Computed values

According to r2SCAN+rVV10, the (210) surface of Ba2BiInS5 in Pnma has a surface energy of 0.5 J/m².

According to r2SCAN+rVV10, Cd1 Cs2 Te2 in Ibam has a density of 4.69 g/cm³, an energy above competing phases of -42 meV/atom and a cohesive energy of 2.67 eV/atom.

According to r2SCAN0, Ca7 Cr1 O16 Sr8 in P-1 has a calculated band gap of 4.0 eV.

At the r2SCAN level, GaTi4Ge2AsO16 in Pmma shows a bulk modulus of 221 GPa.

According to r2SCAN, the (100) surface of Na in P42/mnm has a surface energy of 0.2 J/m². Measurements on Na (bcc, Im-3m) find a mean surface energy of 0.273 J/m² (polycrystal, ultrasonic measurement).

According to HSE06, Ag1 Ba12 Lu22 O48 Sc1 in P1 has a calculated band gap of 1.7 eV.

At the PBEsol level, Cu6 Sn5 in C2/m shows a density of 8.42 g/cm³, an energy above competing phases of 16 meV/atom and a states at Fermi level of 0.33 per eV per atom. Measurements on Cu6 Sn5 (η, P63/mmc) find a density of 8.28 g/cm³ (298 K).

At the HSE06 level, Ag2 Cd1 O4 Si1 in Pmn2_1 shows a calculated least direct gap of 1.90 eV.

According to r2SCAN, La2 Mg1 O6 Si1(10-14) in R-3 has a surface energy of 1.3 J/m².

At the r2SCAN+rVV10 level, Mn1 Na2 O6 Te1 in P-31c shows a net moment of 0.0 μB per atom.

According to r2SCAN, Ta4SiS8 in P63/mmc has a calculated band gap of 0.0 eV.

At the r2SCAN+rVV10 level, Bi1 In3 Te4 in I4/mmm shows a shear modulus of 14 GPa and a Young's modulus of 39 GPa.

According to r2SCAN, Ruddlesden–Popper Sr3Ti2O7 in I4/mmm has a shear modulus of 93 GPa and a Young's modulus of 232 GPa.

According to derived from HSE06, and from the study of doping limits (r2SCAN, against HSE06's band edges), CaEr2S4 in Pnma has a span between the two doping limits of 2.07 eV.

According to r2SCAN+U, La15Cu16GaO48 in Cm has a volume of 12 Å³ per atom.

According to r2SCAN+U+rVV10, Ba2Ti6O13 in C2/m has a volume of 13 Å³ per atom.